Calculated properties

Tl2SCl6 [Immm] / r2SCAN meta-GGA (remark: doubtful) / mean electron mass: 0.56 electron masses